[r²SCAN] HgPd8K3(10-11) surface (R3m, #160): surface energy per unit area = 0.76 J m-2
[r²SCAN+rVV10] In2LiAsSe2(100) surface (I-4m2, #119): surface energy per unit area = 0.65 J m-2
[r²SCAN] GaIn3N4(230) surface (Pmn21, #31): surface energy per unit area = 1.59 J m-2
[r²SCAN] In5Ru8Hf5(210) surface (I4/m, #87): surface energy per unit area = 1.69 J m-2